| Crystal | Case | Method | Remark | Result |
|---|---|---|---|---|
| (NH₂ + H)/AlN(10-10) (1 NH₂ per top Al site, 1 H per top N site) | etch step *Al + *NH2 + HF(g) → *Al-F + NH3(g) (HF turning NH2 into NH3), cell area 0.93 nm² | RPBE//r2SCAN+rVV10 | not checked against measurements | energy of the separated products relative to the separated reactants -1.57 eV; reaction energy from separated reactants to adsorbed products -1.53 eV; desorption energy of the gas-phase product -0.04 eV |
| loss of one H atom from adsorbed CH₃CH₂CH₃ to the Mo(111) surface, leaving CH₃CH₂CH₂* and H* | - | optB88-vdW//rev-vdW-DF2 | not checked against measurements | reaction energy E_rxn, non-interacting separate adsorbates -0.29 eV |
| otherwise clean Si(001)-2×1, with one C atom in the nearest like top site that isn't bonded to the site | reaction SiH3* → SiH2* + H* (decomposition of an adsorbed fragment; the group's H moves to a surface Si atom that is three or more bonds from its site, and its Si atom bonds to a surface Si atom that is bonded to its site) at the two atoms of one dimer (Si-SiH3 and Si-H), 2.36 nm² cell | HSE06-D3(BJ)//r2SCAN+rVV10 | not checked against measurements; a bare dimer is flat rather than buckled in some state; its electronic state is in doubt | reaction energy to the product, at the best site found -0.76 eV |
| SiI₂* dissociation to SiI* + I* on Si-terminated PtSi(011) (cell axes ordered b < a < c) | - | rev-vdW-DF2 | not checked against measurements | reaction energy E_rxn, non-interacting separate adsorbates -0.51 eV |
| reaction Al(CH3CH(CH2)CH3)(CH3CH(CH3)O)* → Al(CH3CH(CH2)CH3)* + CH3CH(CH3)O* on Al-terminated γ-TiAl(110) | - | r2SCAN+rVV10//rev-vdW-DF2 | this method puts whole depositions too far uphill; the slab's lower magnetic state isn't used | reaction energy E_rxn, non-interacting separate adsorbates 0.23 eV |
| SiH₂N(CH₃)₂* → N(CH₃)₂* + SiH₂* on Co/Si-terminated CoSi(100) | - | RPBE//rev-vdW-DF2 | not checked against measurements | reaction energy E_rxn, non-interacting separate adsorbates 0.19 eV |
| CHCO* fragmentation step giving CH* + CO* on an Pt(111) slab | - | rev-vdW-DF2 | not checked against measurements | reaction energy E_rxn, non-interacting separate adsorbates -1.00 eV |
| reaction TiCpNCl2* → TiNCl2* + (Cp)* on N/Ti-terminated TiN(100) | - | rev-vdW-DF2 | this method puts whole depositions too far uphill | reaction energy E_rxn, non-interacting separate adsorbates -0.17 eV |
| I loss from SiH₂I* to give SiH₂* and I* on Si-terminated C49-TiSi₂(021) (a axis shortest, b axis longest) | - | r2SCAN+rVV10//rev-vdW-DF2 | not checked against measurements | reaction energy E_rxn, non-interacting separate adsorbates -0.63 eV |
| H atom transfer from adsorbed SiH₂OH to the Si-terminated (112) surface of tetragonal MoSi₂, leaving SiHOH* | - | rev-vdW-DF2 | not checked against measurements | reaction energy E_rxn, non-interacting separate adsorbates -0.24 eV |
| dissociation of adsorbed H₂ into 2 H adatoms on Ir(111) with CO preadsorbed at 5.8 nm⁻² | supercell area of 1.03 nm² | rev-vdW-DF2 | not checked against measurements | reaction energy E_rxn, non-interacting separate adsorbates -0.75 eV |
| surface decomposition of Rh(PF₃)* to Rh* + PF₃* over Rh(211) | - | rev-vdW-DF2 | this method puts whole depositions too far uphill | reaction energy E_rxn, non-interacting separate adsorbates -0.07 eV |
| the reaction RuOF* → RuO* + F* on Ru(0001) precovered with 7.9 O per nm² | 1.02 nm² cell | rev-vdW-DF2 | this method puts whole depositions too far uphill | reaction energy E_rxn, non-interacting separate adsorbates 1.01 eV |
| reaction SiI* → I* + Si* on Si-terminated TiSi(210) (axes b < c < a) | - | RPBE//rev-vdW-DF2 | not checked against measurements | reaction energy E_rxn, non-interacting separate adsorbates -0.18 eV |
| surface reaction cyclo[CH(SiI)CHCHCHCH]* → cyclo[CH(Si)CHCHCHCH]* + I* over the Si-terminated (111) plane of CoSi₂ | - | rev-vdW-DF2 | not checked against measurements | reaction energy E_rxn, non-interacting separate adsorbates -0.36 eV |
| a-SiO₂ surface, OH coverage 4.1 nm⁻² | reaction O-H* + (O)2WCl3* → (O)3WCl2* + HCl (later ligand exchange; following O-H* + WCl5 → O-WCl4* + HCl and then O-H* + O-WCl4* → (O)2WCl3* + HCl; the grafted W is bonded to two O of the surface), 1.45 nm² supercell | RPBE//r2SCAN+rVV10 | not checked against measurements; may be largely strain; one patch of a glass that a learned potential made | reaction energy ΔEr to the isolated products 0.77 eV; ΔE(ads. products), pre-desorption reaction energy 0.91 eV; E_des of the gaseous product -0.14 eV |